DFT results

r2SCAN+rVV10 gives CsAgCdBr₄ (cesium silver cadmium bromide) (P2₁/m, no. 11) a distance to the next valence band of 0.30 eV. r2SCAN+rVV10 gives Cs₂GeI₄ (I4/mmm, no. 139) a distance to the next valence band of 1.07 eV. r2SCAN+rVV10 predicts that Cd₃SnCl₈ (cadmium tin chloride) (R3̄m, no. 166) has a distance to the next valence band of 1.44 eV. r2SCAN+rVV10 gives C10H8CaO11Zn (P2/c) a distance to the next valence band of 0.01 eV. r2SCAN+rVV10 predicts that C₂₀H₁₂N₂O₂ (P1̄, no. 2) has a distance to the next valence band of 0.56 eV. r2SCAN+rVV10 predicts that MgZnSe₂ (magnesium zinc selenide) (I4̄2d, no. 122) has a distance to the next valence band of 0.00 eV. DFT-r2SCAN predicts that Ca2BiGaO6 (P21/c) has a distance to the next valence band of 0.00 eV. r2SCAN+rVV10 predicts that C5H8N6OS2 (P-1) has a distance to the next valence band of 0.04 eV. DFT-r2SCAN predicts that CaGa₂SnO₆ (calcium gallium tin oxide) (R3, no. 146) has a distance to the next valence band of 0.04 eV. r2SCAN+rVV10 gives HgRe₂O₈ (mercury rhenium oxide) (P3̄, no. 147) a distance to the next valence band of 0.01 eV. DFT-r2SCAN predicts that NaZnAsO₄ (P6₃, no. 173) has a distance to the next valence band of 0.00 eV. r2SCAN+rVV10 gives C10H16N2O4 (P21/c) a distance to the next valence band of 0.00 eV. DFT-r2SCAN gives LiBiIn4S8 (R3m) a distance to the next valence band of 0.68 eV. DFT-r2SCAN gives CsPrSiO4 (P21/m) a distance to the next valence band of 0.00 eV. DFT-r2SCAN predicts that Nd3Tb(PO4)4 (Cm) has a distance to the next valence band of 0.01 eV. r2SCAN+rVV10 gives Tl₂PdBr₃F (Amm2, no. 38) a distance to the next valence band of 0.35 eV. DFT-r2SCAN gives Sr2NbN3 (Cmc21) a distance to the next valence band of 0.02 eV. DFT-r2SCAN predicts that CaCuO(AsO₄) (P2₁2₁2₁, no. 19) has a distance to the next valence band of 0.00 eV. r2SCAN+rVV10 gives Na₂ThSnTe₄ (sodium thorium tin telluride) (P2/m, no. 10) a distance to the next valence band of 0.80 eV. DFT-r2SCAN predicts that Ba5Re3O15Cl (P63cm) has a distance to the next valence band of 0.00 eV. DFT-r2SCAN predicts that Li₃(NH)(NH₂) (Pm, no. 6) has a distance to the next valence band of 0.34 eV. r2SCAN+rVV10 predicts that TlHgIrCl6 (P312) has a distance to the next valence band of 0.10 eV. DFT-r2SCAN predicts that Ba₂Lu₂O₅ (barium lutetium oxide) (P4/mmm, no. 123) has a distance to the next valence band of 0.00 eV. DFT-r2SCAN gives TeSe₃O₉ (Cc, no. 9) a distance to the next valence band of 0.00 eV. r2SCAN+rVV10 gives Cs4MgCl6 (R-3c) a distance to the next valence band of 0.00 eV. r2SCAN+rVV10 predicts that Si(NH₂)₂F₂ (C2/m, no. 12) has a distance to the next valence band of 0.28 eV. DFT-r2SCAN predicts that RbNdW₂O₈ (rubidium neodymium tungsten oxide) (C2/c, no. 15) has a distance to the next valence band of 0.00 eV. DFT-r2SCAN predicts that Ba₂SrHf₂O₇ (barium strontium hafnium oxide) (I4/mmm, no. 139) has a distance to the next valence band of 0.00 eV. r2SCAN+rVV10 gives Cs₂SnSb₂ (cesium tin antimonide) (Ibam, no. 72) a distance to the next valence band of 0.20 eV. r2SCAN+rVV10 gives RbBaVS4 (P21/m) a distance to the next valence band of 0.07 eV. DFT-r2SCAN predicts that Hf₂ON₂ (P1, no. 1) has a distance to the next valence band of 0.21 eV. r2SCAN+rVV10 gives K₂ZnBr₃Cl (P2₁/m, no. 11) a distance to the next valence band of 0.00 eV.